DFT results

HSE06@PBE gives ordered SnSe1.25S0.75 (#8) (+3% uniaxial deformation along [001]) a theoretical smallest direct gap of 1.472 eV. revTPSS gives Al4PSb3 (Amm2) (on the lattice of Ga4PSb3) a theoretical smallest direct gap of 0.467 eV. LAK gives anti-Ruddlesden–Popper Bi2Ca4O a theoretical smallest direct gap of 1.303 eV. HSE06@PBE gives ZnO (zinc oxide) (shear strain of +5.4% between the [0001] and [11-20] directions) a theoretical smallest direct gap of 2.399 eV. As measured, unstrained ZnO (hexagonal, P63mc) has a band gap of 3.35 eV.